Simulation summary

a-InGaZnO (In:Ga:Zn = 3:1:1), In atom (bonded to 6 O; 3.59 Å from the defect) at an O vacancy (charge 0; the missing O was bonded to 2 In, 1 Ga and 1 Zn; nearest metals Ga at 1.4 Å, In at 2.0 Å, In at 2.2 Å, Zn at 2.6 Å and Ga at 3.2 Å) | r2SCAN (remark: not checked against measurements; a learned potential made the glass; it may ionize in a larger cell; with the core hole its sign may differ) | initial-state In 1s binding-energy shift (relative to its element's mean in the defect-free film): -0.24 eV | initial-state In 1s binding-energy shift (relative to the same atom without the defect): -0.01 eV
amorphous indium gallium oxide with an atomic In:Ga ratio of 1:2, In atom (bonded to 6 O; 3.90 Å from the defect) at an O vacancy (charge +2; the missing O was bonded to 2 Ga; nearest metals Ga at 1.9 Å, Ga at 2.7 Å, Ga at 2.8 Å, In at 2.8 Å and Ga at 3.1 Å) | r2SCAN (remark: not checked against measurements; a learned potential made the glass; without the cell's charged background, about 0.2 eV higher per unit of positive charge; with the core hole its sign may differ) | initial-state In 1s binding-energy shift (relative to its element's mean in the defect-free film): 0.39 eV | initial-state In 1s binding-energy shift (relative to the same atom without the defect): -0.13 eV
amorphous indium zinc oxide with an atomic In:Zn ratio of 5:1, In atom (bonded to 5 O; 3.83 Å from the defect) at an O vacancy (charge +2; the missing O was bonded to 4 In; nearest metals In at 2.1 Å, In at 2.4 Å, In at 2.6 Å, In at 3.1 Å and In at 3.1 Å) | r2SCAN (remark: not checked against measurements; a learned potential made the glass; without the cell's charged background, about 0.2 eV higher per unit of positive charge; with the core hole its sign may differ) | initial-state In 1s binding-energy shift (relative to its element's mean in the defect-free film): 0.28 eV | initial-state In 1s binding-energy shift (relative to the same atom without the defect): 0.08 eV
a-InGaZnO (In:Ga:Zn = 10:1:1), In atom (bonded to 5 O; 3.86 Å from the defect) at an O vacancy holding two H (charge 0; as two H on metals; the missing O was bonded to 2 Ga and 1 Zn; nearest metals Ga at 1.6 Å, Ga at 2.1 Å, Zn at 2.1 Å, Ga at 3.2 Å and In at 3.5 Å) | r2SCAN (remark: not checked against measurements; a learned potential made the glass; includes a lasting rearrangement of the glass; with the core hole its sign may differ) | initial-state In 1s binding-energy shift (relative to its element's mean in the defect-free film): 0.08 eV | initial-state In 1s binding-energy shift (relative to the same atom without the defect): -0.40 eV